We ran r2SCAN on a beryllium-site vacancy complexed with an interstitial hydrogen atom in wurtzite BeO [P63mc] (charge -1, atom: Be with 4 O at 1.57 to 1.69 Å, 2.6 Å from the defect) and found that its Bader charge of Be (ground state) is 1.72 e and its change in the Bader charge of Be (from the perfect crystal) is 0.00 e.